Computed values

As measured, WSe2 (P63/mmc) has a band gap of 1.2 eV (n-type). HSE06+D3(BJ) gives 2H-WSe2 (P63/mmc) a calculated bandgap of 1.49 eV. GW (G0W0@r²SCAN) gives orthorhombic GaOCl (Pmmn) a calculated bandgap of 6.15 eV. DFT (PBEsol) gives orthorhombic Zr4PtCu (Cmmm) a calculated bandgap of 0.00 eV. DFT (PBEsol) gives trigonal Ba3SrNb2O9 (P-3m1) ((10-10) plane strained biaxially by -1.5%) a calculated bandgap of 3.02 eV. DFT (r2SCAN) gives tetragonal TiPtAu2 (P4/mmm) a calculated bandgap of 0.00 eV. hybrid DFT (HSE06) predicts that cubic Ba4O3 (P-43m) ((111) plane strained biaxially by +1.2%) has a calculated bandgap of 0.43 eV. DFT (LDA) predicts that Mg8SeSTe6 (Pm) has a calculated bandgap of 2.10 eV. vdW-DF-C09 gives orthorhombic TiIrRuCu (Pmmm) a calculated bandgap of 0.00 eV.